Computed values

compound	space group	functional	remark	Pt4Ag–Pt4Au mixing energy (R-3m endmembers as reference) [meV/atom]
Pt8AgAu	P2/m	optB88-vdW	doubtful: it includes the strain energy of another functional's geometry	-6.290